DFT results

DFT (r2SCAN) predicts that Pt1 Ti2 V1 (space group Ama2) has an E_form of -0.6 eV/atom. r2SCAN+rVV10 gives C16H2Br2F10N4 (space group P-1) a me* (DOS) of 12 mₑ, an effective density of states for electrons at T = 300 K of 1e+21 cm^-3, a CB1–CB2 separation of 1.01 eV, a hole effective mass mp* of 3.0 mₑ, a hole DOS mass mdh of 5.8 mₑ and a Nv at 300 K of 3.5e+20 cm^-3. DFT (r2SCAN) gives Bi2 F8 Sr1 (space group C2/m) an energy above the hull (EAH) of 29 meV/atom, a cohesion energy of 4.25 eV/atom, a density of 6.93 g/cm^3 and a formation energy E_f calculated with spin–orbit coupling (SOC) of -2.924 eV/atom. r2SCAN shifted to the HSE06 gap predicts that Np1 O6 Sc1 Ti1 (space group P42nm) has a direct absorption edge (α = 1 μm⁻¹) of 3.14 eV, a calculated onset energy in excess of the band gap Eg of 0.11 eV, a direct absorption edge (α = 10 μm⁻¹) of 3.61 eV, a direct contribution to the absorption coefficient at 589 nm of 0.00 per μm and an ideal solar cell efficiency for a 0.5 μm thick absorber with direct absorption only of 3.1 %. DFT (r2SCAN) gives Y6OsO12 (space group R-3) a CBM effective mass of 6.70 mₑ. DFT (r2SCAN) gives Li3 P2 Sr1 (space group C2/m) a r2SCAN gap without SOC of 0.57 eV. DFT (r2SCAN) predicts that Na7 S6 U1 (space group R3) has a U–S nearest-neighbor distance of 2.64 Å and a Na–S nearest-neighbor distance of 2.70 Å. DFT (r2SCAN) predicts that O3 Pd1 Zn1 (space group R-3) has a bulk modulus of 184 GPa. r2SCAN shifted to the HSE06 gap gives Ir1 Mn2 S4 (space group P4122) a static refractive index n(0) of 3.54, an ε∞ of 12.5, an index of refraction at 589 nm of 3.65, a birefringence in the long-wavelength limit of 0.042, an optical birefringence at 589 nm of 0.206 and a direct absorption edge (α = 1 μm⁻¹) of 0.91 eV. DFT (r2SCAN) predicts that Ag2 Al1 Zn1 (space group P2/m) has a color coordinate L* of 89, an a* (CIELAB colour) of -1, a color parameter b* of 1 and a CIELAB chroma C* of 1. r2SCAN shifted to the HSE06 gap gives Ac5 O12 Ru2 (space group C2/m) a calculated onset energy in excess of the band gap Eg of 0.00 eV, a direct absorption edge (α = 10 μm⁻¹) of 1.77 eV and an ideal solar cell efficiency for a 0.5 μm thick absorber with direct absorption only of 25.3 %. r2SCAN shifted to the HSE06 gap gives H2 Ra1 (space group P63/mmc) a static refractive index n(0) of 2.06, an ε∞ of 4.23, an index of refraction at 589 nm of 2.14, a birefringence in the long-wavelength limit of 0.043, an optical birefringence at 589 nm of 0.048 and an Abbe number of 16.